- C28H22O2S4 (P21/c), at 1 GPa: HLE17 electron effective mass m* 3.12 m_e